Computed values

AlAs, (001) film, about 8 Å thick, with Ga for the outermost Al | optB88-vdW | work function: 4.96 eV